First-principles data

r²SCAN+rVV10 predicts that phosphorus on the tellurium site (site 1 of 3) in trigonal Mo2 Se5 Ta2 Te3 (P3m1, #156) (sublattice concentration 1/9) has a substitution energy of 0.47 eV.
PBEsol gives a neutral nitrogen monovacancy (next to 2 Cr and 4 Ti) in monoclinic C1 Cr1 N4 Ti4 (C2/m, #12) (30-atom host supercell, chemical potentials taken from the elemental phases) (remark: not the ground state) a formation energy of 2.05 eV.
HSE06 gives Ga substituting for Al in AgAlTe2 (I-42d) (1 in 8) a computed widest gap near the Fermi level of 1.905 eV and a computed gap between filled and empty levels of 1.905 eV. In experiments on undoped AgAlTe2 (chalcopyrite, I-42d), the band gap is 2.35 eV.
HSE06 gives tetragonal Al2 Bi1 P1 (I-42d, #122) a computed widest gap near the Fermi level of 1.453 eV and a computed gap between filled and empty levels of 1.453 eV.
SevenNet-l3i5 (machine-learned potential) predicts that a neutral tin monovacancy (site 5 of 6) in monoclinic Si2 Sn3 (Cm, #8) (Si-rich case, periodic cell with 30 atoms) has a formation energy of 0.75 eV.
PBEsol gives potassium on the lanthanum site (3-fold site) in orthorhombic La5 Pt2 Sn1 (Fmmm, #69) (sublattice concentration 1/20) a substitution energy of 1.48 eV.
PBEsol predicts that TaB (P21/m) has a density of states within about 0.4 eV of the Fermi level of 0.217 states/eV per atom.
PBEsol gives Ca2MgPt2 (Immm) a formation energy of -0.83 eV per atom.
HSE06 predicts that a neutral Li interstitial in AlVO4 (P2/c) (24-atom cell, from the pure elements) has a formation energy of -2.20 eV.
r2SCAN predicts that Si substituting for Al in Ni2CuAl (R-3m) (12.5% Si) has a density of states within about 0.4 eV of the Fermi level of 0.788 states/eV per atom.
N12 predicts that a neutral Li interstitial in Na2PdO3 (C2/m) (36-atom cell, from the pure elements) (remark: doubtful: it includes the strain energy of another functional's geometry) has a formation energy of -0.12 eV.
PBEsol predicts that tetragonal Fe2 Ge1 (I4/mmm, #139) has a lowest optical phonon at the zone centre (negative if imaginary) of 157.3 cm⁻¹.